Simulation summary

1. CrFeIr$_2$ (space group P4/mmm): DFT-r2SCAN chromium electric field gradient (V$_{zz}$) -1.17 ×10²¹ V/m², Cr quadrupolar asymmetry parameter η$_Q$ 0.00, Cr NQCC (absolute value) 4.23 MHz, frequency of the uppermost Cr NQR line 2.11 MHz, iron electric field gradient (V$_{zz}$) -1.05 ×10²¹ V/m², Fe quadrupolar asymmetry parameter η$_Q$ 0.00
2. CaCoGa3 (space group C2/m): DFT-r2SCAN calcium electric field gradient (V$_{zz}$) -1.63 ×10²¹ V/m², Ca quadrupolar asymmetry parameter η$_Q$ 0.85, Ca NQCC (absolute value) 1.61 MHz, frequency of the uppermost Ca NQR line 0.317 MHz, cobalt electric field gradient (V$_{zz}$) 1.39 ×10²¹ V/m², Co quadrupolar asymmetry parameter η$_Q$ 0.48